Calculated properties

P-doped (10$\bar{1}$2)[1$\bar{2}$10] symmetric tilt grain boundary in hcp Ru, areal solute density 1.46 atoms/nm² by RPBE (remark: the same calculation in r2SCAN missed its lab check) => energy change on moving the solute from its most stable bulk Ru site to the most stable segregation site (negative if bound) -1.41 eV